Within PBEsol+DMFT, half-Heusler ZrNiGe is found to have a maximum dynamically screened moment of a d shell in the paramagnetic state of 0.020 μB and a largest instantaneous d-shell magnetic moment of 1.015 μB.
A neutral Sc antisite on the Ge site in C2 Ge1 In1 Sc4 [P-6m2] (simulation box of 32 atoms) was studied in MS-B86bl, where its density of states within about 0.4 eV of the Fermi energy equals 0.496 states/eV per atom.
Within GGA-PBEsol, Au1 In2 Pd2 [P4/mbm] is found to have a volume per atom of 17.8 A^3/atom.
Te substituting for Sb in LaZnSbS [R-3m] (1 in 8) was studied in MACE-MPA-0 (machine-learned potential), where its substitutional energy equals -0.61 eV.
Within HISS, the Cu1 V3(010) surface [Cmmm] (7.8 Å thick) is found to have a calculated band gap Eg of 0.00 eV.
the Al1 Ca6 Ga1(100) surface [I4/mmm] (13.1 Å thick) was studied in HSE, where its calculated band gap Eg equals 0.00 eV.
A neutral Al vacancy defect (site 2 of 4) in Al8 Ca1 Sr3 [Cm] (simulation box of 36 atoms) was studied in HSE, where its density of states within about 0.4 eV of the Fermi energy equals 0.425 states/eV per atom.
A neutral W vacancy defect in Ga4 W1 [Im-3m] (40-atom cell, W-rich growth conditions) was studied in SevenNet-0 (machine-learned potential), where its defect formation energy equals 0.85 eV.
Ge1 O4 V1 [I41md] was studied in CHGNet 0.3.0 (machine-learned potential), where its K0 equals 182 GPa.
MnRh5Se8 [I-4m2] was studied in GGA-PBEsol, where its density of states within about 0.4 eV of the Fermi energy equals 0.513 states/eV per atom, its spin polarization around the Fermi energy equals 7.25 % and its maximum site-projected spin moment equals 3.231 μB.
Within PET-OMat-S (machine-learned potential), the Pd2 Pt7(0001) surface [P-31m] (20.3 Å thick) is found to have a specific surface energy of 1.38 J m⁻².
A neutral Ti antisite on the Pt site (site 1 of 2) in Hf1 Pt2 Se8 Ti1 [C2] (simulation box of 36 atoms) was studied in HSE06+D3(BJ), where its calculated widest band gap in the vicinity of the Fermi level equals 1.058 eV and its calculated HOMO-LUMO energy gap ΔEHL equals 1.058 eV.
Within MACE-MPA-0 (machine-learned potential), Bi3 Sb1 Te6 [P21/m] is found to have a G_VRH of 5.78 GPa, a Hill Young's modulus EH of 15.59 GPa, a Poisson's ratio (Voigt–Reuss–Hill average) of 0.348, a longitudinal wave speed cL in a polycrystal of 1.916 km s⁻¹, a transverse wave speed cT in a polycrystalline solid of 0.926 km s⁻¹ and a Debye characteristic temperature from elastic data of 92.75 K.
A neutral Al antisite on the Pd site (8-fold site) in Al2 Mg3 Pd4 [P-3m1] (36-atom supercell, referenced to the pure elements) was studied in r²SCAN, where its defect formation energy equals 1.44 eV.
Mn at the Ni position in Al5 La1 Ni2 [Immm] (1/8 substitution) was studied in DFT-LDA (remark: doubtful: it includes the strain energy of another functional's geometry), where its substitutional energy equals 1.80 eV.
Within r²SCAN+D3(BJ)-ATM, a 2D form of As2 S1 Te2 [P-1] (thickness of 2 layers) is found to have a cleavage energy of 0.27 J m⁻².
Cd at the Bi position in Bi2 Ge1 Rh3 [Cm] (1/12 substitution) was studied in HSE, where its substitutional energy equals 0.54 eV.
A neutral Al antisite on the Ni site in Al1 Cu2 Ni1 [I-4m2] (32-atom supercell, referenced to the pure elements) was studied in rVV10 (remark: doubtful: it includes the strain energy of another functional's geometry), where its defect formation energy equals 0.68 eV.
Ag at the Pd position in Pd2 Pt5 Zn1 [Pbam] (1/8 substitution) was studied in vdW-DF3-opt1 (remark: doubtful: it includes the strain energy of another functional's geometry), where its substitutional energy equals 0.35 eV.
A 2D form of cadmium dichloride [R-3m] (thickness of 5 layers) was studied in HSE06@PBE, where its electron affinity equals 3.97 eV.
the Pb4 Se3 Te1(110) surface [P4/mmm] (6.2 Å thick) was studied in r²SCAN, where its electron affinity equals 3.09 eV.
Within HSEsol, the Ca2 Na3 O6 Ta1(001) surface [Fddd] (14.6 Å thick) is found to have a calculated band gap Eg of 3.89 eV.
Ga substituting for Sn in a sheet of InSnTe (1 in 8) was studied in HSE12 (remark: doubtful), where its total spin moment per cell equals 0.000 μB and its maximum site-projected spin moment equals 0.000 μB.
nickel trialuminide [Pnma] was studied in rMS-RPBEl, where its density of states within about 0.4 eV of the Fermi energy equals 0.281 states/eV per atom.